Computed values

tetragonal ZrO2(100), 9.1 Å film
functional: PBEsol
ionization potential: 5.12 eV

rock salt AgCl(001) in Fm-3m, 11.2 Å film
functional: MACE-MPA-0 (machine-learned potential)
surface energy: 0.14 J/m2

trigonal CdHgSe2 in P3m1
functional: Stillinger-Weber (force field)
volume: 27.9 Å³/atom

orthorhombic Mo2SeTe3 in Pmn21
functional: HSE06
calculated band gap: 1.14 eV